Formula & Symmetry & Case & Functional & Remark & Result \\
\hline
4H-silicon carbide & P6$_3$mc, #186 & Cl-on-C substitution (Cl$_\text{C}$), 4H polytype, charge 0, spin 1/2, on the hexagonal site of C, about Cs symmetry, nucleus: C with 4 Si at 1.88 to 1.89 Å, 4.38 Å from the atom with the most spin, mean of 2 alike & r²SCAN on HSE06 geometries & in a test radical the isotropic part was over 25% off the all-electron value & isotropic ¹³C hyperfine coupling a 20.8 MHz; axial ¹³C hyperfine coupling b (A∥ = a + 2b) 1.55 MHz \\
fluorinated m-HfO$_2$(-111) with 18.3 F/nm² & - & etch step *HfF5 + *O + HF(g) + HF(g) → *HfF5-F + *O-H + HF(g) (HF splitting its H-F bond over HfF5 and O, with a second HF as the proton's relay), surface unit cell of 1.31 nm² & ωB97M-V//r²SCAN+rVV10 & not checked against measurements; other bonds change too; the product isn't quite the equation's; the surface is metastable, as it has a lower form & reaction energy (from the separated reactants to the separated products) 0.13 eV; reaction energy (from the separated reactants to the adsorbed products, before desorption) -0.35 eV; desorption energy of the gaseous product 0.48 eV \\
Si$_{0.5}$Ge$_{0.5}$(100)(2×1) at 1 ML Cl coverage (one Cl on each dimer atom) & - & methylsilane adsorbed, 1.22 nm² surface unit cell & HSE06-D3(BJ)//r²SCAN+rVV10 & not checked against measurements; one random arrangement of the alloy & molecular adsorption energy (negative if bound) -0.23 eV \\
the gas-phase reaction Ti(iPr)Cl3 → TiCl3 + iPr & - & - & ωB97M(2)//PBE0-D3(BJ) & - & bond dissociation enthalpy at 298 K 206.3 kJ/mol \\
gaseous CdH2 & - & - & PBE0-D3(BJ) & - & Cd-H distance (centre to ligand) 1.678 Å; intrinsic atomic orbital charge on the central Cd 0.99 e; Bader charge on the central Cd 0.65 e \\
RhH(PF$_3$)$_2$(ads) → RhH(PF$_3$)(ads) + PF$_3$(ads) on RhSi(011) with Si termination, MnP structure type, axes b < a < c & - & - & r²SCAN+rVV10//rev-vdW-DF2 & the same calculation in rev-vdW-DF2 missed its lab check & activation barrier from the adsorbed reactant 1.49 eV \\
isolated neutral Al–Ar atom pair & - & lowest state found, impact parameter b = 0, vs. E$_{cm}$ & scalar-relativistic Hartree-Fock & not checked against measurements & distance of closest approach (at 1000 eV) 0.4211 Å; distance of closest approach (at 3000 eV) 0.2548 Å \\
Al$_{0.25}$Ga$_{0.75}$N (0001) face covered with adsorbed hydrogen & - & reaction H* + H* → H2(g) (recombinative desorption) at two neighbouring top atoms (Ga-H and Ga-H), 75% H coverage of the top-layer atoms, lateral cell area 1.04 nm² & rev-vdW-DF2//r²SCAN+rVV10 & not checked against measurements; one random arrangement of the alloy & reaction energy (to the separated products) 2.23 eV; reaction energy (to the adsorbed products, before desorption) 2.05 eV; desorption energy of the gaseous product 0.18 eV \\
isolated neutral K–Ga atom pair & - & most stable electronic state found & scalar-relativistic r²SCAN & - & energy of the next electron configuration found above the lowest (0.2 Å apart) 0.26 eV; energy of the next electron configuration found above the lowest (0.25 Å apart) 0.96 eV; energy of the next electron configuration found above the lowest (0.3 Å apart) 0.27 eV; energy of the next electron configuration found above the lowest (0.45 Å apart) 0.06 eV; energy of the next electron configuration found above the lowest (0.5 Å apart) 0.08 eV; energy of the next electron configuration found above the lowest (2.2 Å apart) 0.72 eV \\
clean Mo(110) & - & reaction [C5H7O2]* + MoOF4 → F* + [C5H7O2]MoOF3* at a full inhibitor layer of acetylacetone (enol) (bound by Hacac → C5H7O2* + ½ H2; 3.3 per nm²), cell footprint 1.54 nm², gas pressure set to 10 Pa & transition-state theory on r²SCAN+rVV10 & not checked against measurements; each molecule is taken to wait as the bound ion; from a constrained structure, not a true saddle; the adsorbed precursor is ionized, so this holds only at about one per cell; the product can fall back, so it assumes a further step that takes 1 s; with estimated vibrations & log10 of the net rate per site in s⁻¹, ignoring competing reactions (250 °C) -6.0; log10 of the net rate per site in s⁻¹, ignoring competing reactions (400 °C) -7.3; log10 of the net rate per site in s⁻¹, ignoring competing reactions (550 °C) -8.4 \\
clean Co(0001) & - & surface Co atom (bonded to 9 Co, and to C of the adsorbate; level with the adsorbate-free surface's top heavy atom; one of 3 alike) beside the adsorbed product of the step SiMe3* → SiMe2* + Me* (earlier: SiMe3(NMe2) dissociates at its bond to NMe2), coverage = 1.19/nm2 & RPBE ΔSCF on r²SCAN+rVV10 geometries & its lab check passed, but had no case like this; its calibration, in a metal, may not carry over; the product may have lower forms; about the mean of a spin-split line & core-level Co 2p3/2 binding energy (from the Fermi level, calibrated to one measured line) 778.15 eV \\
reaction TiCl4(g) + 7/2 [AlI3]2(g) + 13/2 H2(g) → Al3Ti(s) + 4 AlClI2(g) + 13 HI(g) & - & - & ωB97M(2) with measured sublimation enthalpies and rev-vdW-DF2's formation energy of the solid & the same calculation in ωB97M-V missed its lab check & reaction enthalpy at 298 K 14.58 eV \\
AlMe2Cl adsorbed on bare CoSi2(111), ending in a Si-Co-Si trilayer & - & coverage 0.91 per nm², reacted: split into AlCH3Cl (on Co and Si) and CH3 (on Si), 1 Al-C bond opened & r²SCAN+rVV10 & not checked against measurements; counts from the monomer, though the vapour can be largely dimers; other products may be lower & reactive adsorption energy from the gas (negative if exothermic) -2.32 eV \\
reactant complex of the gas-phase ligand exchange WOCl4 + Al(N(CH3)2)3 → WO(N(CH3)2)Cl3 + Al(N(CH3)2)2Cl & - & singlet spin state & PW6B95-D3(BJ)//ωB97X-D3(BJ) & not checked against measurements & enthalpy at 298 K relative to the separated reactants -115.7 kJ/mol \\
atomic Ni overlayer on NiSi(111) with both Ni and Si exposed & - & 1.16 nm² surface supercell & rev-vdW-DF2 & the surface itself rearranges; at best metastable in rev-vdW-DF2; may be far too high, as forms that rebuild the surface were set aside & work function (18.1 per nm²) 5.00 eV; mean Bader charge per adsorbate (18.1 per nm²) -0.28 e; work function (23.3 per nm²) 4.80 eV; mean Bader charge per adsorbate (23.3 per nm²) -0.22 e \\
an isolated pair of neutral Mg and Hg atoms & - & lowest electronic state found, head-on collision, by centre-of-mass energy & scalar-relativistic ωB97M-V & not checked against measurements & distance of closest approach (at 1 eV) 2.337 Å; distance of closest approach (at 3 eV) 2.013 Å; distance of closest approach (at 10 eV) 1.656 Å; distance of closest approach (at 30 eV) 1.352 Å; distance of closest approach (at 100 eV) 1.054 Å; distance of closest approach (at 300 eV) 0.799 Å \\